First-principles data

* Ni2Cu3Al (Cmmm): r2SCAN meta-GGA average Ni Bader charge -0.48 e, average Cu Bader charge -0.30 e, average Al Bader charge 1.88 e